DFT results

corundum-type gallia, interstitial Ni, q = +2, S = 2/2, n_def = 1×10²⁰ cm⁻³, without phonon–carrier scattering, orientational average | PBEsol (partly with r2SCAN force constants) + T-matrix and Boltzmann transport (remark: the same calculation in r2SCAN missed its lab check on dopants that give free carriers; the defect's scattering is probably a little low; leaves out scattering by the defect's spin or reorientation) | lattice contribution to the thermal conductivity at 200 K: 18.9 W/m·K | lattice contribution to the thermal conductivity at 400 K: 9.37 W/m·K | lattice contribution to the thermal conductivity at 600 K: 6.43 W/m·K
rock-salt magnesia, substitutional Cr on the Mg site, charge state 0, 4 unpaired spins, defect concentration 1e20 cm⁻³ | PBEsol (partly with r2SCAN force constants) + T-matrix and Boltzmann transport (remark: the same calculation in r2SCAN missed its lab check; leaves out scattering by the defect's spin or reorientation; may not be converged in the phonon mesh; sensitive to a small gap between the defect's levels) | lattice contribution to the thermal conductivity at 200 K: 64.4 W/m·K | lattice contribution to the thermal conductivity at 400 K: 33.1 W/m·K | lattice contribution to the thermal conductivity at 600 K: 21.6 W/m·K
α-aluminium oxide (space group R-3c), interstitial Fe, q = +3, S = 1/2, no electron-phonon scattering, defect density 1e20 cm⁻³, orientational average | r2SCAN + T-matrix and Boltzmann transport (remark: this method missed its lab check on dopants that give free carriers; the defect's scattering is probably a little low; leaves out scattering by the defect's spin or reorientation) | lattice contribution to the thermal conductivity at 200 K: 46.7 W/m·K | lattice contribution to the thermal conductivity at 400 K: 21.3 W/m·K | lattice contribution to the thermal conductivity at 600 K: 14.7 W/m·K
silicon-I, interstitial Pd, 1 × 10²⁰ neutral defects per cubic centimeter | r2SCAN + T-matrix and Boltzmann transport (remark: this method missed its lab check; rough, as an atom is too loosely held to be harmonic) | lattice contribution to the thermal conductivity at 200 K: 77.8 W/m·K | lattice contribution to the thermal conductivity at 400 K: 51.5 W/m·K | lattice contribution to the thermal conductivity at 600 K: 38.6 W/m·K
cubic boron phosphide, substitutional F on the P site, defect charge -1, spin moment 1 μB, off-site F configuration, n_def = 1×10²⁰ cm⁻³, scattering by free carriers excluded | HSE06 (partly with r2SCAN force constants) + T-matrix and Boltzmann transport (remark: the same calculation in r2SCAN missed its lab check on dopants that give free carriers; leaves out scattering by the defect's spin or reorientation; from a small supercell, whose images affect the defect strongly) | lattice contribution to the thermal conductivity at 200 K: 259 W/m·K | lattice contribution to the thermal conductivity at 400 K: 125 W/m·K | lattice contribution to the thermal conductivity at 600 K: 91.2 W/m·K
wurtzite indium(III) nitride (space group P63mc), substitutional Zr on the In site, charge state +1, free-carrier scattering neglected, defect concentration 1 × 10²⁰ cm⁻³, directionally averaged | PBEsol (partly with r2SCAN force constants) + T-matrix and Boltzmann transport (remark: the same calculation in r2SCAN missed its lab check on dopants that give free carriers; the defect's scattering is probably a little low; the host's gap nearly or wholly closes in this functional) | lattice contribution to the thermal conductivity at 200 K: 124 W/m·K | lattice contribution to the thermal conductivity at 400 K: 58.7 W/m·K | lattice contribution to the thermal conductivity at 600 K: 37.9 W/m·K
zinc-blende Ge0.5Si0.5, substitutional Fe on the Si site, ordered structure, charge state -2, 4 unpaired electrons, free-carrier scattering neglected, defect concentration 1 × 10²⁰ cm⁻³ | r2SCAN + T-matrix and Boltzmann transport (remark: this method missed its lab check on dopants that give free carriers; leaves out scattering by the defect's spin or reorientation; the real, disordered material conducts heat much less well) | lattice contribution to the thermal conductivity at 200 K: 65.4 W/m·K | lattice contribution to the thermal conductivity at 400 K: 38.3 W/m·K | lattice contribution to the thermal conductivity at 600 K: 28.8 W/m·K